[r2SCAN meta-GGA] Ca2Zn3Al [Cm]: real part of the dielectric function at 633 nm = -11, imaginary permittivity ε″ at 633 nm = 24
[r2SCAN meta-GGA] NbRh2Pt6 [P42/mnm]: real part of the dielectric function at 633 nm = -7.5, imaginary permittivity ε″ at 633 nm = 32